## GaCa3O [Pm-3m, cubic], -1.6% (001) biaxial strain
HSEsol results
lowest zone-center optical phonon frequency (negative if imaginary): 116.1 cm-1

## TiW2Ir [P42/mmc]
GGA-PBEsol results
volume: 15.2 Å^3/atom

## Ga2B3As3Sb2 [Imm2], at 16 GPa
r²SCAN results
calculated bandgap energy: 0.00 eV

## Sr2AgMg [Amm2]
r²SCAN results
lowest zone-center optical phonon frequency (negative if imaginary): 68.32 cm-1

## PbHfO4 [P-421m, tetragonal]
PET-OMAD-S (machine-learned potential) results
average κ_L at 300 K: 13.35 W m⁻¹ K⁻¹
κ_L (⊥ c, 300 K): 12.95 W m⁻¹ K⁻¹
phonon thermal conductivity along the c-axis at 300 K: 14.16 W m⁻¹ K⁻¹
average κ_L at 300 K (isotopically pure): 13.39 W m⁻¹ K⁻¹

## Ba5P4 [Cmce, orthorhombic], +3% (001) biaxial strain, out-of-plane dimension fixed
vdW-DF2 results
strain energy: 14.73 meV per atom
average in-plane stress (tensile positive): 2.173 GPa

## Co2Si [Fm-3m, cubic], at the lattice parameters of Ir2Si
GGA-PBEsol results
lowest zone-center optical phonon frequency (negative if imaginary): 143.9 cm-1

## NbYO4 [P2/c, monoclinic], uniaxial [100] strain of +1.2%
HSE results
d_max from O to its first coordination shell: 1.967 Å
mean lateral strain ε_lat: -0.358 %